Computed values

At the RPBE on rescaled r2SCAN geometries level, a S interstitial (S(i)) in tantalum nitride TaN [P-62m] (S takes a site of N and pushes that atom out, under 1 bar of S2, if no compound forms) (remark: not checked against measurements; the small cell strains the interstitial, raising its energy) shows a log₁₀ solubility of S (S/host atomic ratio) at 100 °C of -58.8, a log₁₀ solubility of S (S/host atomic ratio) at 400 °C of -34.8 and a log₁₀ solubility of S (S/host atomic ratio) at 800 °C of -23.6.
At the PBEsol on rescaled r2SCAN geometries level, interstitial S in Mo2C [Pbcn] (S takes a site of C and pushes that atom out, under 1 bar of S2, if no compound forms) (remark: not checked against measurements; the lowest interstitial has a host atom off its site, which may take a high barrier to reach; in the undisturbed crystal it would dissolve less, bind to vacancies more strongly and perhaps move faster) shows a log₁₀ solubility of S (S/host atomic ratio) at 100 °C of -32.7, a log₁₀ solubility of S (S/host atomic ratio) at 400 °C of -20.3 and a log₁₀ solubility of S (S/host atomic ratio) at 800 °C of -14.6.
According to RPBE on rescaled r2SCAN geometries, a S interstitial (S(i)) in zirconium silicide ZrSi2 [Cmcm] (S takes a site of Si and pushes that atom out, under 1 bar each of H2S and H2, if no compound forms) (remark: not checked against measurements) has a log₁₀ solubility of S (S/host atomic ratio) at 100 °C of -49.7, a log₁₀ solubility of S (S/host atomic ratio) at 400 °C of -28.5 and a log₁₀ solubility of S (S/host atomic ratio) at 800 °C of -18.5.